Formula, Space group, Theory, Theoretical density [g/cm^3], ΔE vs. competing phases [meV/atom], Cohesive energy per atom [eV per atom]
Os2LiCsO6, "P6_3/mmc, no. 194", r2SCAN, 7.41, 108, 4.92